Computed values

Compound; Symmetry; Method; Result
tetragonal Tl3Zn2Cl2F5; I4/mmm, no. 139; r2SCAN+rVV10; "electron mass (in the ab plane) 0.92 m_e; electron mass (along c) 0.47 m_e"
monoclinic Na3In2CrO6; C2/m, no. 12; r2SCAN+U; "electron mass (along b) 0.35 m_e; electron mass (along a) 0.35 m_e; electron mass (normal to the ab plane) 0.47 m_e"
VBr4; P-42m; r2SCAN+U+rVV10; "electron mass (in the ab plane) 4.5 m_e; electron mass (along c) 6.9 m_e"
rhombohedral AcAgTeSe; R-3m, no. 166; r2SCAN+rVV10; "electron mass (in the ab plane) 0.26 m_e; electron mass (along c) 1.1 m_e"
monoclinic Na2Mn2Cl7; C2/m, no. 12; r2SCAN+U+rVV10; "electron mass (at 5° from [10−1]) 2.8 m_e; electron mass (along b) 5.3 m_e; electron mass (at 5° from [101]) 14 m_e"
orthorhombic Ca2MnSe3; Pnma, no. 62; r²SCAN; "electron mass (along b) 0.54 m_e; electron mass (along a) 0.89 m_e; electron mass (along c) 1.3 m_e"
orthorhombic Ag3PdF6; Fmmm, no. 69; r²SCAN; "electron mass (along b) 0.47 m_e; electron mass (along c) 3.5 m_e; electron mass (along a) 6.2 m_e"
rhombohedral K2Co(OH)6; R-3, no. 148; r2SCAN+U; electron mass (in the ab plane) 39 m_e